Simulation summary

Calculations on Pd migration by the interstitial mechanism in α-quartz GeO2 (space group P3121) (path: the lowest for long-range travel along one line, charge +2) with DFT-r2SCAN (remark: a rival form or path lies close; not checked against measurements) yield a ΔP_min, lowest principal value of the transition-state elastic dipole tensor less the orientational average of the ground-state one (P > 0 for expansion) of 0.6 eV, an intermediate principal value of the saddle-point elastic dipole tensor relative to the orientation-averaged ground state (positive = expansive) of 1.2 eV and a max. principal value of the migration dipole tensor, transition state minus orientational average of the ground state (> 0 for expansion) of 6.0 eV.
With DFT-PBEsol, we obtain for interstitial vanadium diffusion in rutile SnO2 (path: the lowest for long-range travel along one line, charge +4) (remark: the supercell may bias an open shell's anisotropy; not checked against measurements) a ΔP_min, lowest principal value of the transition-state elastic dipole tensor less the orientational average of the ground-state one (P > 0 for expansion) of 3.5 eV, an intermediate principal value of the saddle-point elastic dipole tensor relative to the orientation-averaged ground state (positive = expansive) of 4.4 eV and a max. principal value of the migration dipole tensor, transition state minus orientational average of the ground state (> 0 for expansion) of 4.4 eV.
Calculations on Ga_i diffusion in cubic Sc2O3 (space group Ia-3) (path: the lowest for long-range travel, charge +3) with DFT-HSE06 (remark: not checked against measurements) yield a ΔP_min, lowest principal value of the transition-state elastic dipole tensor less the orientational average of the ground-state one (P > 0 for expansion) of -1.7 eV, an intermediate principal value of the saddle-point elastic dipole tensor relative to the orientation-averaged ground state (positive = expansive) of 10.2 eV and a max. principal value of the migration dipole tensor, transition state minus orientational average of the ground state (> 0 for expansion) of 13.5 eV.
With DFT-HSE06, we obtain for Ga_i diffusion in zinc-blende InP (space group F-43m) (path: the lowest for long-range travel, charge +1) (remark: the same calculation in r2SCAN missed its lab check) a ΔP_min, lowest principal value of the transition-state elastic dipole tensor less the orientational average of the ground-state one (P > 0 for expansion) of -5.9 eV, an intermediate principal value of the saddle-point elastic dipole tensor relative to the orientation-averaged ground state (positive = expansive) of 4.6 eV and a max. principal value of the migration dipole tensor, transition state minus orientational average of the ground state (> 0 for expansion) of 4.6 eV.
With DFT-HSE06, we obtain for Ta_i diffusion in c-BN (path: the lowest for long-range travel, charge +2) (remark: not checked against measurements) a ΔP_min, lowest principal value of the transition-state elastic dipole tensor less the orientational average of the ground-state one (P > 0 for expansion) of -27.5 eV, an intermediate principal value of the saddle-point elastic dipole tensor relative to the orientation-averaged ground state (positive = expansive) of 14.4 eV and a max. principal value of the migration dipole tensor, transition state minus orientational average of the ground state (> 0 for expansion) of 19.7 eV.
With DFT-r2SCAN, we obtain for Cr_i diffusion in sinoite (Si2N2O) (path: the lowest for long-range travel along one line, charge +2) (remark: a rival form or path lies close; the supercell may bias an open shell's anisotropy; not checked against measurements) a ΔP_min, lowest principal value of the transition-state elastic dipole tensor less the orientational average of the ground-state one (P > 0 for expansion) of -2.6 eV, an intermediate principal value of the saddle-point elastic dipole tensor relative to the orientation-averaged ground state (positive = expansive) of 1.1 eV and a max. principal value of the migration dipole tensor, transition state minus orientational average of the ground state (> 0 for expansion) of 1.6 eV.
Calculations on S migration by the interstitial mechanism in hexagonal La2O3 (space group P-3m1) (path: the lowest for long-range travel within one plane, charge +2) with DFT-HSE06 (remark: a rival form or path lies close; not checked against measurements) yield a ΔP_min, lowest principal value of the transition-state elastic dipole tensor less the orientational average of the ground-state one (P > 0 for expansion) of -7.7 eV, an intermediate principal value of the saddle-point elastic dipole tensor relative to the orientation-averaged ground state (positive = expansive) of 3.9 eV and a max. principal value of the migration dipole tensor, transition state minus orientational average of the ground state (> 0 for expansion) of 21.6 eV.
Calculations on Ta_i diffusion in cubic Y2O3 (space group Ia-3) (path: the lowest for long-range travel, charge +2) with DFT-PBEsol (remark: a change of spin could lower the barrier; the supercell may bias an open shell's anisotropy; not checked against measurements) yield a ΔP_min, lowest principal value of the transition-state elastic dipole tensor less the orientational average of the ground-state one (P > 0 for expansion) of -11.5 eV, an intermediate principal value of the saddle-point elastic dipole tensor relative to the orientation-averaged ground state (positive = expansive) of 0.1 eV and a max. principal value of the migration dipole tensor, transition state minus orientational average of the ground state (> 0 for expansion) of 13.3 eV.
With DFT-PBEsol, we obtain for diffusion of Al-site Zn via Al vacancies in theta-Al2O3 (space group C2/m) (path: the lowest for long-range travel along one line, charge -4) (remark: the pair may not be bound; a rival form or path lies close; not checked against measurements) a ΔP_min, lowest principal value of the transition-state elastic dipole tensor less the orientational average of the ground-state one (P > 0 for expansion) of 4.9 eV, an intermediate principal value of the saddle-point elastic dipole tensor relative to the orientation-averaged ground state (positive = expansive) of 12.6 eV and a max. principal value of the migration dipole tensor, transition state minus orientational average of the ground state (> 0 for expansion) of 26.3 eV.
Calculations on Zn_i diffusion in rhombohedral LaAlO3 (space group R-3c) (path: the lowest for long-range travel, charge +2) with DFT-r2SCAN (remark: rough, as the host's stress is far from linear; not checked against measurements) yield a ΔP_min, lowest principal value of the transition-state elastic dipole tensor less the orientational average of the ground-state one (P > 0 for expansion) of -9.1 eV, an intermediate principal value of the saddle-point elastic dipole tensor relative to the orientation-averaged ground state (positive = expansive) of -5.7 eV and a max. principal value of the migration dipole tensor, transition state minus orientational average of the ground state (> 0 for expansion) of 28.1 eV.
With DFT-HSE06, we obtain for Ru_i diffusion in zinc-blende AlAs (space group F-43m) (path: the lowest for long-range travel, charge 0) (remark: not checked against measurements) a ΔP_min, lowest principal value of the transition-state elastic dipole tensor less the orientational average of the ground-state one (P > 0 for expansion) of 1.9 eV, an intermediate principal value of the saddle-point elastic dipole tensor relative to the orientation-averaged ground state (positive = expansive) of 4.5 eV and a max. principal value of the migration dipole tensor, transition state minus orientational average of the ground state (> 0 for expansion) of 5.5 eV.
Calculations on diffusion of Pt-site Ge via Pt vacancies in fcc Pt (path: the lowest for long-range travel) with DFT-PBEsol (remark: this method missed its lab check) yield a ΔP_min, lowest principal value of the transition-state elastic dipole tensor less the orientational average of the ground-state one (P > 0 for expansion) of 1.5 eV, an intermediate principal value of the saddle-point elastic dipole tensor relative to the orientation-averaged ground state (positive = expansive) of 1.9 eV and a max. principal value of the migration dipole tensor, transition state minus orientational average of the ground state (> 0 for expansion) of 9.0 eV.
Calculations on Ru_i diffusion in hafnon (HfSiO4) (path: the lowest for long-range travel along one line, charge +2) with DFT-r2SCAN (remark: a change of spin could lower the barrier; the supercell may bias an open shell's anisotropy; a doubtful electronic state; not checked against measurements) yield a ΔP_min, lowest principal value of the transition-state elastic dipole tensor less the orientational average of the ground-state one (P > 0 for expansion) of -2.1 eV, an intermediate principal value of the saddle-point elastic dipole tensor relative to the orientation-averaged ground state (positive = expansive) of 10.4 eV and a max. principal value of the migration dipole tensor, transition state minus orientational average of the ground state (> 0 for expansion) of 15.5 eV.